compound & system & theory & remark & conduction band edge of MoS2 relative to the vacuum below the polar layer [eV] \\
\hline
monolayer MoS2 on a polar monolayer of α-In2Se3-type Al2Se3 & 2×2 on √3×√3 cells, rotated by 30°, the polar layer strained to fit, the polar layer's dipole towards MoS2, which lies on its fourfold side & HSE06 on r²SCAN+rVV10 geometries & not checked against measurements & -6.161 \\